According to r2SCAN, a Mo$_{3}$Lu/a-SiO$_{2}$ gate stack (remark: a learned potential made the glass; the effective work function missed its lab check) has a W$_{sep}$ (unrelaxed) of 2.114 J/m². At the r2SCAN level, a CaCo/a-SiO$_{2}$ gate stack (remark: a learned potential made the glass; the effective work function missed its lab check) shows a W$_{sep}$ (unrelaxed) of 1.765 J/m². At the r2SCAN level, a RuZr/a-SiO$_{2}$ gate stack (remark: a learned potential made the glass; the effective work function missed its lab check) shows a W$_{sep}$ (unrelaxed) of 2.064 J/m². According to r2SCAN, a CoTi/a-SiO$_{2}$ gate stack (remark: a learned potential made the glass) has a W$_{sep}$ (unrelaxed) of 1.864 J/m².